Computed values

| Formula | Functional | Remark | Length of the La-Br bond to the dissociating ligand before dissociation [Å] | Σ(Wiberg-Mayer bond orders) to the leaving ligand | Relaxed force constant of the cleaved bond, before cleavage [N/m] | Bader charge of the leaving ligand in the reactant [e] | Electronic dissociation energy to unrelaxed fragments [kJ mol⁻¹] |
|---|---|---|---|---|---|---|---|
| gas-phase reaction LaBr → La + Br | PBE0-D3(BJ) | a ground state's spin is unsure | 2.670 | 1.24 | 152 | -0.68 | 460 |